Computed values

DD-r2SCANH with spin-orbit coupling gives Zn2(NH2)Br3 in Pc a DD-r²SCANH E_g(min. direct) − E_g(fundamental) of 0.00 eV.

r2SCAN meta-GGA predicts that TlOCN in Ima2 has a mean atomic volume of 17.7 Å3/atom.